Within r²SCAN, Mn2Pd5In (Pbam) is found to have a 5p-projected electron count per In site in the occupied bands of 2.3 and a barycentre of the filled part of the In 5p band referenced to the Fermi energy of -3.59 eV.
YGaSn2 (I4/mmm) was studied in r²SCAN, where its 5s-projected electron count per Sn site in the occupied bands equals 1.4, its barycentre of the filled part of the Sn 5s band referenced to the Fermi energy equals -7.45 eV, its 5p-projected electron count per Sn site in the occupied bands equals 2.5 and its barycentre of the filled part of the Sn 5p band referenced to the Fermi energy equals -3.36 eV.
Within r²SCAN, monoclinic O5PbTlV (No. 15) is found to have a 6s-projected electron count per Tl site in the occupied bands of 0.8, a thallium 6s band centre (filled states only, valence band top at zero) of -5.17 eV, a 6p-projected electron count per Tl site in the occupied bands of 0.7, a thallium 6p band centre (filled states only, valence band top at zero) of -3.19 eV, a 6s-projected electron count per Pb site in the occupied bands of 1.8 and a lead 6s band centre (filled states only, valence band top at zero) of -5.04 eV.
tetragonal C4Ti3W (No. 139) was studied in r²SCAN, where its 3d-projected electron count per Ti site in the occupied bands equals 2.7, its barycentre of the filled part of the Ti 3d band referenced to the Fermi energy equals -3.85 eV, its 5d-projected electron count per W site in the occupied bands equals 4.6, its 2p-projected electron count per C site in the occupied bands equals 3.4 and its barycentre of the filled part of the C 2p band referenced to the Fermi energy equals -4.11 eV.